a-Ga2O3, Ga atom (neighbours O at 1.86, 1.99, 2.02 and 2.03 Å; nearest metal Ga at 2.92 Å; 1.67 Å from the defect) with the most spin in its sphere at an O vacancy holding one H (charge 0; as H on metal; the missing O was bonded to 3 Ga; nearest metals Ga at 1.5 Å, Ga at 1.7 Å, Ga at 2.7 Å, Ga at 2.8 Å and Ga at 3.4 Å) / HSE06 on r²SCAN geometries (remark: not checked against measurements; a learned potential made the glass; this method's Ga and In couplings were 30 to 70% too small in two measured radicals; the isotropic part lacks core polarization; this form is never the stable one in HSE06) / isotropic component of the ⁶⁹Ga hyperfine coupling tensor: 2502 MHz / principal ⁶⁹Ga hyperfine coupling constant of smallest magnitude: 2434 MHz / gallium-69 principal hyperfine parameter A of intermediate magnitude: 2435 MHz / principal ⁶⁹Ga hyperfine coupling constant of largest magnitude: 2639 MHz
non-crystalline Ga-Zn oxide of metal composition Ga:Zn = 5:1, Ga atom (neighbours O at 1.79, 1.84, 1.86 and 1.90 Å; nearest metal Ga at 3.00 Å; 4.54 Å from the defect) at an O vacancy holding one H (charge 0; as H on metal; the missing O was bonded to 2 Ga and 1 Zn; nearest metals Ga at 1.6 Å, Ga at 1.9 Å, Zn at 2.3 Å, Ga at 3.0 Å and Ga at 3.3 Å) / HSE06 on r²SCAN geometries (remark: not checked against measurements; a learned potential made the glass; this method's Ga and In couplings were 30 to 70% too small in two measured radicals; the isotropic part lacks core polarization; this form is never the stable one in HSE06) / isotropic component of the ⁶⁹Ga hyperfine coupling tensor: 71.3 MHz / principal ⁶⁹Ga hyperfine coupling constant of smallest magnitude: 68.4 MHz / gallium-69 principal hyperfine parameter A of intermediate magnitude: 68.6 MHz / principal ⁶⁹Ga hyperfine coupling constant of largest magnitude: 76.9 MHz
In-Ga-Zn oxide (amorphous, 1:2:1 metal atomic ratio), Ga atom (neighbours O at 1.84, 1.90 and 1.96 Å; nearest metal Zn at 3.18 Å; 1.79 Å from the defect) with the most spin in its sphere at an O vacancy holding one H (charge 0; as H on metal; the missing O was bonded to 1 In, 1 Ga and 1 Zn; nearest metals Ga at 1.8 Å, Zn at 2.2 Å, In at 2.5 Å, Zn at 3.2 Å and Ga at 3.2 Å) / LAK on r²SCAN geometries (remark: not checked against measurements; a learned potential made the glass; the isotropic part lacks core polarization; this form is never the stable one in HSE06) / isotropic component of the ⁶⁹Ga hyperfine coupling tensor: 2957 MHz / principal ⁶⁹Ga hyperfine coupling constant of smallest magnitude: 2891 MHz / gallium-69 principal hyperfine parameter A of intermediate magnitude: 2892 MHz / principal ⁶⁹Ga hyperfine coupling constant of largest magnitude: 3087 MHz
non-crystalline Ga-Zn oxide of metal composition Ga:Zn = 1:1, Ga atom (neighbours O at 1.78, 1.84 and 1.90 Å; nearest metal Zn at 2.68 Å; 1.56 Å from the defect) with the most spin in its sphere at an O vacancy (charge +1; the missing O was bonded to 2 Ga and 1 Zn; nearest metals Ga at 1.6 Å, Ga at 2.0 Å, Zn at 2.4 Å, Zn at 3.1 Å and Zn at 3.2 Å) / r2SCAN meta-GGA (remark: not checked against measurements; a learned potential made the glass; this method's Ga and In couplings were 30 to 70% too small in two measured radicals; the isotropic part lacks core polarization; this form is never the stable one in HSE06) / isotropic component of the ⁶⁹Ga hyperfine coupling tensor: 1680 MHz / principal ⁶⁹Ga hyperfine coupling constant of smallest magnitude: 1603 MHz / gallium-69 principal hyperfine parameter A of intermediate magnitude: 1604 MHz / principal ⁶⁹Ga hyperfine coupling constant of largest magnitude: 1831 MHz